clean (110) surface of tungsten, surface W atom (bonded to 10 W, and to 2 Si of the adsorbate; 0.1 Å above the adsorbate-free surface's top heavy atom) beside reacted Si2H6 (split into 2 × SiH3 (on W)), areal coverage of 0.88 per square nanometer; RPBE ΔSCF on r2SCAN+rVV10 geometries (remark: its lab check passed, but had no case like this; other products may be lower); W 4f7/2 binding energy (referenced to the Fermi level, calibrated to one measured line): 31.11 eV; ΔBE(W 4f7/2) vs. the substrate peak: -0.28 eV